Within r²SCAN, an In atom (bonded to 6 O at 2.11 to 2.29 Å) in amorphous In-Ga-Zn-O (In:Ga:Zn = 4:1:1) (defect-free, quenched sample 2) (remark: such values missed their lab check, which had only other elements; a learned potential made the glass) is found to have a C_Q(¹¹⁵In) of -122 MHz and an electric field gradient asymmetry parameter of 0.54. Within HSE06, monolayer puckered SnSe (free-standing) containing In_Sn (remark: a lower bound, as the guest's own compounds aren't counted; not checked against measurements) is found to have a formation energy of the neutral defect (Sn-rich, In from solid In) of 0.35 eV and a formation energy of the neutral defect (Se-rich, In from solid In) of -0.44 eV. An O atom (bonded to 3 In; 3.11 Å from the defect) at an O vacancy holding one H (charge -1; as H on metal; the missing O was bonded to 3 In and 1 Ga; nearest metals In at 1.8 Å, In at 2.4 Å, Ga at 2.6 Å, In at 3.5 Å and In at 3.6 Å) in amorphous In-Ga-Zn oxide (In:Ga:Zn = 2:1:1) was studied in r²SCAN (remark: not checked against measurements; a learned potential made the glass; it may ionize in a larger cell; metals trap two of the electrons, and in HSE06 such forms are almost never as stable as charge +1; includes a lasting rearrangement of the glass; without the cell's charged background, about 0.2 eV higher per unit of positive charge; with the core hole its sign may differ), where its initial-state oxygen 1s core-electron binding energy minus its mean value in the film without defects equals -0.60 eV and its initial-state contribution to the O 1s binding energy shift, referenced to the same atom with no defect present equals -0.09 eV. Within HISS, an O vacancy with added 2 H near the interface of amorphous Al2O3 on bixbyite In2O3(001) (1.9 Å into the amorphous Al2O3 from interface 1) (remark: one site in one model; includes a wider rearrangement of the stack; a lower structure may be missing; the passivant doesn't stay bonded at the defect; not checked against measurements) is found to have a binding energy (positive if bound) relative to 2 free H atoms (Fermi level at the VBM of bixbyite In2O3) of 11.07 eV and a binding energy (positive if bound) relative to 2 free H atoms (Fermi level at mid-gap of bixbyite In2O3) of 7.53 eV. Within LAK + Boltzmann transport with a constant mean free path, Rb4Au7Sn2 (R-3m) (r2SCAN structure) (remark: the same calculation in r2SCAN missed its lab check) is found to have a single-band carrier concentration at 295 K from the absolute value of the mean R_H of 0.459 ×10²² cm⁻³ and a Hall mobility per nm of mean free path at 295 K of 2.96 cm² V⁻¹ s⁻¹. intermetallic Y₂Au₂In (P4/mbm) (r2SCAN structure) was studied in LAK + Boltzmann transport with a constant mean free path (remark: the same calculation in r2SCAN missed its lab check; the mean Hall coefficient's sign depends on the scattering that is assumed; so anisotropic that a polycrystal's value can lie far from the mean), where its ordinary Hall coefficient for B ∥ a and ω_cτ ≪ 1 at 295 K (R_H < 0 for electrons) equals 1.13 ×10⁻¹⁰ m³/C, its weak-field ordinary Hall constant at 295 K for a c-axis field (positive if hole-like) equals -0.845 ×10⁻¹⁰ m³/C and its ordinary R_H at 295 K (low-field limit, directional average, negative if electron-like) equals 0.471 ×10⁻¹⁰ m³/C. Within r2SCAN ΔSCF on r2SCAN+rVV10 geometries, a C atom (bonded to 3 H and N; C-N 1.45 Å; one of 3 alike) of intact adsorbed Al(NMe2)3 on Ru(0001)-(2×2) with 0.25 ML of O in hcp sites (coverage 0.99 per nm²) (remark: its lab check passed, but had no case like this) is found to have a C 1s BE (vs. E_F, one-point calibration to experiment) of 285.28 eV. An O atom (bonded to 3 In and 1 Zn at 1.93 to 2.59 Å) in In-Zn-O in the amorphous phase (In:Zn at. ratio 5:1) (defect-free, quenched sample 1) was studied in LAK on r2SCAN geometries (remark: such values missed their lab check; a learned potential made the glass), where its C_Q(¹⁷O) equals 3.25 MHz.